Calculated properties

GaN, Mn_{Ga}-Si_{Ga}, charge 0, spin 5/2, about Cs symmetry, nucleus: Ga with 4 N at 1.91 to 1.97 Å, 3.19 Å from the atom with the most spin, mean of 2 alike / HSE06 (remark: the isotropic part lacks core polarization) / isotropic ⁶⁹Ga hyperfine coupling a: 7.82 MHz / axial ⁶⁹Ga hyperfine coupling b (A∥ = a + 2b): 0.63 MHz
zinc-blende GaP [F-43m], Mg on Ga's site next to interstitial H, charge -1, spin 1/2, about Cs symmetry, nucleus: Ga with 4 P at 2.32 to 2.37 Å, 7.76 Å from the atom with the most spin / HSE06 (remark: this charge is never the stable one; the isotropic part lacks core polarization) / isotropic ⁶⁹Ga hyperfine coupling a: 128 MHz / axial ⁶⁹Ga hyperfine coupling b (A∥ = a + 2b): 3.98 MHz
α-quartz SiO2 [P3221], Ga on Si's site next to P on Si's site, charge +1, spin 1/2, about C1 symmetry, nucleus: Ga with 4 O at 1.75 to 1.92 Å, part of the defect, 1.92 Å from the atom with the most spin / r2SCAN on HSE06 geometries (remark: HSE06, which gave the structure, may spread the hole too far; the isotropic part lacks core polarization; in a test radical the isotropic part was over 25% off the all-electron value) / isotropic ⁶⁹Ga hyperfine coupling a: -91.0 MHz / axial ⁶⁹Ga hyperfine coupling b (A∥ = a + 2b): 2.04 MHz
beta-Ga2O3, Al_{Ga}-Mg_{Ga}, charge +1, spin 1, on the Ga site with 6 O at a mean 2.00 Å and the Ga site with 6 O at a mean 2.00 Å, about C1 symmetry, nucleus: Ga with 4 O at 1.80 to 1.93 Å, 3.63 Å from the atom with the most spin / PBEsol on HSE06 geometries (remark: the isotropic part lacks core polarization) / isotropic ⁶⁹Ga hyperfine coupling a: -30.4 MHz / axial ⁶⁹Ga hyperfine coupling b (A∥ = a + 2b): 0.94 MHz
GaAs, O_{As}-H_{i}, charge +1, spin 1/2, about Cs symmetry, nucleus: Ga with 1 H at 2.26 Å and 3 As at 2.43 to 2.45 Å, with the most spin / PBEsol on HSE06 geometries (remark: this charge is never the stable one; the isotropic part lacks core polarization) / isotropic ⁶⁹Ga hyperfine coupling a: 656 MHz / axial ⁶⁹Ga hyperfine coupling b (A∥ = a + 2b): 79.5 MHz
InGaZnO4 [P2/m], N on O's site next to N on O's site, Ga and Zn ordered in rows, charge +2, spin 1, on the O site with 2 Ga and 2 Zn at a mean 1.99 Å and the O site with 3 In and 1 Zn at a mean 2.12 Å, about C1 symmetry, nucleus: Ga with 4 O at 1.87 to 2.13 Å and 1 N at 2.00 Å, 2.81 Å from the atom with the most spin / r2SCAN on HSE06 geometries (remark: the ground state is unsure; the isotropic part lacks core polarization; in a test radical the isotropic part was over 25% off the all-electron value) / isotropic ⁶⁹Ga hyperfine coupling a: 225 MHz / axial ⁶⁹Ga hyperfine coupling b (A∥ = a + 2b): 11.7 MHz